Simulation summary

Compound & Case & Method & Remark & Result \\
\hline
amorphous SiO$_{2}$ surface with OH at an areal density of 4.1 nm⁻² & O atom (in Cl4HOSi2; bonded to H and Si; donating an H bond to O) of the adsorbed product of the step O-Si(SiCl3)Cl2* + H2O → O-Si(SiCl3)Cl(OH)* + HCl (earlier: Si2Cl6 binds at O-H and loses Cl as HCl; SiCl3 = trichlorosilyl), at a coverage of 0.69/nm² & r2SCAN+rVV10 & one small patch, and a learned potential made the glass; the surface is metastable, as it has a lower form; the product may have lower forms & bond length O-H 0.98 Å; bond length O-Si 1.61 Å; hydrogen-bond length from H to its acceptor (donated to O) 1.86 Å; height above the adsorbate-free surface's top heavy atom 1.0 Å \\
amorphous Al$_{2}$O$_{3}$ surface with OH at an areal density of 7.2 nm⁻² & surface O atom (bonded to H, and to O of the adsorbate; accepting an H bond from O; 0.2 Å above the adsorbate-free surface's top heavy atom) beside reacted atomic O (turned into HO2 (with OH from the slab, on Al)), at a coverage of 0.90/nm² & r2SCAN+rVV10 & one small patch, and a learned potential made the glass; the surface is metastable, as it has a lower form; other products may be lower & bond length O-H 0.97 Å; bond length O-O (to the adsorbate) 1.46 Å; hydrogen-bond length from H to its acceptor (accepted from O) 1.76 Å \\
hydroxylated monoclinic HfO2(-111), with 2.3 terminal OH and 2.3 bridging OH per nm² & surface O atom (bonded to H and Hf, and to Al of the adsorbate; 0.1 Å above the adsorbate-free surface's top heavy atom) beside the adsorbed product of the step O-H* + AlEt3 → O-AlEt2* + C2H6, coverage 0.76 per nm² & r2SCAN+rVV10 & the product may have lower forms & bond length O-H 0.97 Å; bond length O-Hf 2.16 Å; bond length O-Al (to the adsorbate) 1.84 Å \\